Simulation summary

hydrogen-terminated Si(001)-2×1 surface, reaction GaCH3(g) + H* → GaH(CH3)* (insertion in a surface bond) at a surface Si atom, calculated in a cell of 2.36 square nanometers
functional: r2SCAN+rVV10
remark: not checked against measurements
E<sub>ads</sub> before reaction (negative = bound): -0.68 eV
energy change on forming the product from the separated reactants: -1.32 eV

noncrystalline SiO<sub>2</sub> surface with 4.1 OH per 100 Å², etch step (*O)2SiF2 + FNO(g) → (*O)SiF3 + *ONO (FNO breaking the Si-O back bond; once the site has reacted with 1 HF), attack on the 1.61 Å bond of the Si with pre-reaction bonds to F (1.57, 1.58 Å) and O (1.60, 1.61 Å), in a cell of 1.45 nm²
functional: HSE06-D3(BJ)//r2SCAN+rVV10 with a CCSD(T) cluster correction
remark: not checked against measurements; one patch of a glass that a learned potential made; one site of one small amorphous model; the surface is metastable, as it has a lower form
E<sub>ads</sub> of the reactant (negative if bound): -0.46 eV
energy of reaction (infinitely separated reactants to product): -0.43 eV

Si<sub>0.5</sub>Ge<sub>0.5</sub>(100)(2×1) with one F per dimer atom, etch step (*Ge)(*GeF)(*Si)SiF + HF(g) → (*Ge)(*Si)SiF2 + *GeHF (HF breaking the Si-Ge dimer bond), reactant-state bonds at one Si centre: r(Si–F) = 1.59 Å, r(Si–Si) = 2.36 Å, r(Si–Ge) = 2.39/2.47 Å, cell area = 1.22 nm²
functional: RPBE//r2SCAN+rVV10
remark: not checked against measurements; one random arrangement of the alloy
reactant adsorption energy before reaction (negative means binding): -0.06 eV
product energy with respect to the separated reactants: -0.96 eV

otherwise hydrogen-terminated 4H-SiC(000-1) surface, reaction H(g) + F* → HF(g) (abstraction by a radical) at a surface C atom, with H bound to one C next to the site, in a cell of 0.98 nm²
functional: HSE06-D3(BJ)//r2SCAN+rVV10 with a CCSD(T) cluster correction
remark: not checked against measurements
E<sub>ads</sub> before reaction (negative = bound): -0.02 eV
energy of the separated products relative to the separated reactants: -1.69 eV
energy of the adsorbed products relative to the separated reactants, prior to desorption: -2.02 eV
energy of desorption of the volatile reaction product: 0.33 eV